Calculated properties

O vacancy with added N near the Al2O3/As-terminated GaAs(001) interface, 1.8 Å into amorphous Al2O3 from interface 1, the upper As-terminated GaAs(001) face against Al2O3 / HSE06 (remark: one site in one model; not checked against measurements) / energy of reaction for passivation, with the atomic chemical potential fixed by N2 molecules and EF at the centre of the GaAs band gap (negative if energy is released): -3.60 eV / defect passivation reaction energy from NH3 evolving 3/2 H2, exothermic negative, EF at midgap of GaAs: -2.48 eV
amorphous InGaZnO4, Ga atom (bonded to 4 O; 3.90 Å from the defect) at an O vacancy with one H 2.7 Å away (charge -1; as H on metal; the missing O was bonded to 1 In and 2 Zn; the metals nearest to the vacant site are Zn at 1.2 Å, Zn at 1.8 Å, In at 2.3 Å, Ga at 2.9 Å and Ga at 2.9 Å) / r²SCAN (remark: such values missed their lab check; a learned potential made the glass; metals trap two of the electrons, and in HSE06 such forms are almost never as stable as charge +1) / ⁷¹Ga quadrupolar coupling constant C_Q: 11.5 MHz / η (EFG): 0.29
orthorhombic Si2CN4 [Aea2, No. 41], Rh_{C} / DD-RSH-CAM (remark: less sure for a partly filled d or f shell) / ε(0/+) − Ev: 2.63 eV / Ec − ε(0/+): 4.83 eV / ε(−/0) − Ev: 4.22 eV / Ec − ε(−/0): 3.23 eV / ε(2−/−) − Ev: 4.94 eV / Ec − ε(2−/−): 2.51 eV
fluorosilicate glass (SiOF) with 7% F (modelled as Si36F8O68), reaction Si-O + HBr → Si-Br + H-O of one molecule with one Si-O bond, at one 1.63 Å bond picked for a low product, with the attacked Si bonded to 4 O, and the leaving O to 2 Si at an angle of 128° to the bond / r2SCAN+rVV10 (remark: this method missed its lab check on reaction energies; the glass is a bond-switching model) / ΔEr with respect to the isolated gas molecule and the empty glass host (exothermic if < 0): -0.20 eV